| Crystal | Symmetry | Method | Enthalpy of formation [eV atom⁻¹] |
|---|---|---|---|
| hexagonal CsAgTe | P6_3/mmc | DFT (r2SCAN) | -0.79 |